First-principles data

* Sr2CeO4 (Pbam), (100) surface, 9.1 Å film: DFT-HSE06 ionization energy 5.83 eV